Crystal & Symmetry & Case & Method & Remark & Result \\
\hline
orthorhombic Sb2Se3 & Pnma & Hf on Sb's site, on the 4c site with 5 Se neighbours at a mean 2.84 Å & HSE06 & - & closest hafnium–selenium distance, charge state +1 2.62 Å; magnitude of the Hf displacement from its lattice site for defect charge +1 0.15 Å; closest hafnium–selenium distance, charge state -1 2.73 Å; magnitude of the Hf displacement from its lattice site for defect charge -1 0.42 Å \\
(101)-oriented alpha-cristobalite SiO2 with 4.9 Q3 Si-OH surface sites per nm² & - & band of the bend of CH bonded to two C and Ru (the 6th highest in wavenumber of 8 such; one mode per cell) at the reacting site after the step Ru(chd)(CO)3 → Ru(chd)(CO)2* + CO (chd = 1,3-cyclohexadiene), 1.6 nm² per periodic cell & r2SCAN+rVV10 & the product may have lower forms & relative contribution of the named vibration to the band 76 % \\
bare cubic zinc-blende ZnS(110) & - & etch step *ZnCl + HCl(g) → *ZnCl-Cl + H (on 1 S) (HCl splitting its H-Cl bond; once the site has reacted with 1 HCl), 1.22 nm² slab cell & r2SCAN+rVV10 & - & d(Zn–Cl) of the new bond in the product 2.23 Å \\
gas-phase dissociative ionization e⁻ + Ti(NCO)(NMe2)3 → Ti(NMe2)3⁺ + NCO + 2 e⁻ & - & - & ωB97M-V//ωB97X-D3(BJ) & not checked against measurements & Eth (thermochemical, 0 K) 10.56 eV \\
amorphous Y2O3 & - & reaction Y-O + NH3 → Y-NH2 + H-O of one molecule with one Y-O bond, at one 2.21 Å bond picked as typical, with the attacked Y bonded to 6 O, and the leaving O to 4 Y at angles of 94°, 106° and 132° to the bond & PBE0-D3(BJ) on r2SCAN+rVV10 geometries & the same calculation in r2SCAN+rVV10 missed its lab check on reaction energies; a learned potential made the glass; other bonds change too; the search is unsure in glasses with a metal; the attacked bond doesn't fully break; includes a lasting rearrangement of the glass & ΔE_rxn (vs. free molecule + empty glass, negative = favourable) 1.38 eV \\
c-BN & - & magnesium–hydrogen complex (Mg_B–H_i), charge -1, spin 1/2, about C3v symmetry, nucleus: N with 4 B at 1.56 to 1.59 Å, 3.14 Å from the atom with the most spin, mean of 3 alike & r2SCAN on HSE06 geometries & this charge is never the stable one; the sign means little, as η is near 1 & ¹⁴N NQCC 0.14 MHz \\
B2H6 on θ-TaN(0001), clean Ta-terminated slab & - & coverage 1.12 per nm², reacted: split into BH (on Ta), 3 × H (on Ta) and BH2 (on Ta), 5 B-H bonds opened & rev-vdW-DF2 & the surface is metastable, as it has a lower form & shortest interfacial B-Ta bond, adsorbate B to substrate Ta 2.15 Å \\
splitting of AlH3(N(CH3)3)* into AlH3* and N(CH3)3* on the Mo(110) surface precovered with 14.3 Al per nm² & - & slab cell with a surface area of 1.12 nm² & rev-vdW-DF2 & this method missed its lab check on clean surfaces' barriers & reaction barrier measured from the adsorbed reactant 0.67 eV; ETS − E(gas-phase reactant) -1.03 eV \\